Computed values

Within r2SCAN meta-GGA, HgBiK2O4 (C2) is found to have a V/N of 17.9 Å^3/atom. Within r2SCAN+rVV10, YbKCs2Br6 (Fm-3m) is found to have a principal EFG component Vzz at the Cs site of -0.138 ×10²¹ V/m², a ηQ(Cs) of 0.00, an absolute value of eQV_zz/h at the cesium nucleus of 0.011 MHz, a highest nuclear quadrupole resonance frequency of cesium of 0.002 MHz, a principal EFG component Vzz at the K site of 0.014 ×10²¹ V/m² and a ηQ(K) of 0.00. Within r2SCAN meta-GGA, PtTa2Ti (P42/mmc) is found to have a real dielectric function ε1(633 nm) of -6.4 and an optical dielectric constant (imaginary part, 633 nm) of 37. Ac2GeTe (R-3m) was studied in r2SCAN+rVV10, where its spectral position of the reflectivity minimum equals 580 nm and its reflectivity at the bottom of the spectral dip equals 26 %. Within r2SCAN meta-GGA, NaSn2F5 (P42/nbc) is found to have an electron effective mass m* of 0.96 m0. Within r2SCAN meta-GGA, FeCoS4 (P2/m) is found to have a principal EFG component Vzz at the Co site of 3.63 ×10²¹ V/m², a ηQ(Co) of 0.80, an absolute value of eQV_zz/h at the cobalt nucleus of 36.9 MHz, a highest nuclear quadrupole resonance frequency of cobalt of 7.37 MHz, a principal EFG component Vzz at the Fe site of -1.55 ×10²¹ V/m² and a ηQ(Fe) of 0.86. Within r2SCAN+U+rVV10, caesium tetrachlorocobaltate (Cs2CoCl4) (Pnma) is found to have a formation energy of -1.82 eV atom⁻¹. U2EuCaO8 (R-3m) was studied in r2SCAN meta-GGA, where its elastic stiffness C11 equals 238 GPa, its elastic stiffness C12 equals 144 GPa, its elastic stiffness C13 equals 112 GPa, its elastic stiffness C33 equals 251 GPa, its elastic stiffness C44 equals 94.5 GPa and its elastic stiffness C14 equals -30.3 GPa. Ga2Pd2Y (I4/mmm) was studied in r2SCAN meta-GGA, where its n(Ga 4p) per atom summed over filled states equals 2.3 and its mean energy of the filled gallium 4p states measured from the Fermi level equals -2.98 eV. Within r2SCAN meta-GGA, Mn2Te3 (P21/m) is found to have a magnetization M of 1.60 μ_B/atom. Within r2SCAN+rVV10, C14H15NO3 (P21) is found to have an elastic stiffness C11 of 15.9 GPa, an elastic stiffness C12 of 8.8 GPa, an elastic stiffness C13 of 9.4 GPa, an elastic stiffness C22 of 16.9 GPa, an elastic stiffness C23 of 9.7 GPa and an elastic stiffness C33 of 19.8 GPa. Within r2SCAN meta-GGA, ScCuCsF6 (Imma) is found to have an electron effective mass m* of 18.00 m0.